DFT results

Na2TaVSe4 (P-6m2)
functional: PBEsol
remark: without LO-TO splitting
maximum zone-center phonon frequency (no LO-TO splitting): 353 1/cm